First-principles data

Calculations on a (100)-oriented CaY₇Bi₈ surface (space group Fm3̄m) (slab: large) with r²SCAN yield a hydrogen adsorption energy calculated with the r²SCAN functional of 0.32 eV, an adsorption energy of CO calculated with the r²SCAN functional of -0.69 eV and a difference in adsorption energy (H minus CO) at the r2SCAN level of 1.01 eV.
Calculations on a (001)-oriented LiAu₇ surface (space group I4/mmm) with r²SCAN yield a hydrogen adsorption energy calculated with the r²SCAN functional of -0.02 eV, an oxygen adsorption energy calculated with the r²SCAN functional of 2.62 eV and a hydrogen adsorption energy minus oxygen adsorption energy with the r2SCAN meta-GGA functional of -2.64 eV.
Calculations on a (001)-oriented Zr₂MoCN surface (space group Pmma) with r²SCAN yield a hydrogen adsorption energy calculated with the r²SCAN functional of -0.10 eV.
Calculations on a (001)-oriented Rh₃Pb₃Bi₄ surface (space group I4/mcm) (slab: large) with r²SCAN yield a hydrogen adsorption energy calculated with the r²SCAN functional of 0.25 eV, an adsorption energy of CO calculated with the r²SCAN functional of -0.18 eV and a difference in adsorption energy (H minus CO) at the r2SCAN level of 0.43 eV.
With r²SCAN, we obtain for a (110)-oriented HfZr₂Pd₂ surface (space group P4/nmm) (slab: large) a hydrogen adsorption energy calculated with the r²SCAN functional of -1.01 eV.
Calculations on a (0001)-oriented Rh₂Ir₅Sn₆Po₂ surface (space group P3̄m1) (slab: large) with r²SCAN yield a hydrogen adsorption energy calculated with the r²SCAN functional of 0.44 eV, an oxygen adsorption energy calculated with the r²SCAN functional of 2.19 eV and a hydrogen adsorption energy minus oxygen adsorption energy with the r2SCAN meta-GGA functional of -1.75 eV.
Calculations on a (112̄0)-oriented TiMo₂In₂C₂ surface (space group P6₃/mmc) with r²SCAN yield a hydrogen adsorption energy calculated with the r²SCAN functional of -0.81 eV.
With r²SCAN, we obtain for a (100)-oriented PdAsS surface (space group P2₁3) a hydrogen adsorption energy calculated with the r²SCAN functional of 0.03 eV, an adsorption energy of CO calculated with the r²SCAN functional of -0.34 eV and a difference in adsorption energy (H minus CO) at the r2SCAN level of 0.37 eV.
Calculations on a (013)-oriented orthorhombic Mn₂B surface (slab: large) with r²SCAN yield a hydrogen adsorption energy calculated with the r²SCAN functional of -0.37 eV, a chlorine adsorption energy calculated with the r²SCAN functional of -1.41 eV and a hydrogen adsorption energy minus chlorine adsorption energy with the r2SCAN meta-GGA functional of 1.04 eV.
With r²SCAN, we obtain for a (112)-oriented MgCrB₄ surface (space group Immm) (slab: large) a hydrogen adsorption energy calculated with the r²SCAN functional of -0.97 eV, a nitrogen adsorption energy calculated with the r²SCAN functional of -0.83 eV and a hydrogen adsorption energy minus nitrogen adsorption energy with the r2SCAN meta-GGA functional of -0.15 eV.
Calculations on a (121)-oriented YNiO₃ surface (space group Pnma) with r²SCAN yield a hydrogen adsorption energy calculated with the r²SCAN functional of -1.61 eV, an adsorption energy of CH₃ calculated with the r²SCAN functional of -0.31 eV and a difference in adsorption energy (H minus CH₃) at the r2SCAN level of -1.30 eV.
With r²SCAN, we obtain for a (001)-oriented CuNi₄₀IrTe₃₂ surface (space group Pm) a hydrogen adsorption energy calculated with the r²SCAN functional of 0.27 eV, a sulfur adsorption energy calculated with the r²SCAN functional of 0.62 eV and a hydrogen adsorption energy minus sulfur adsorption energy with the r2SCAN meta-GGA functional of -0.36 eV.
Calculations on a (100)-oriented TiTa₃S₆ surface (space group Pmma) (slab: large) with r²SCAN yield a hydrogen adsorption energy calculated with the r²SCAN functional of -0.48 eV.
With r²SCAN, we obtain for a (0001)-oriented MgAl₂Ge₂ surface (space group P3̄m1) (slab: large) a hydrogen adsorption energy calculated with the r²SCAN functional of -0.14 eV, a nitrogen adsorption energy calculated with the r²SCAN functional of 0.09 eV and a hydrogen adsorption energy minus nitrogen adsorption energy with the r2SCAN meta-GGA functional of -0.23 eV.
Calculations on a (100)-oriented CuAsTe surface (space group P2₁/m) with r²SCAN yield a hydrogen adsorption energy calculated with the r²SCAN functional of 0.72 eV.
With r²SCAN, we obtain for Ti₇C₆N (space group C2/m) a hydrogen adsorption energy calculated with the r²SCAN functional of -0.37 eV.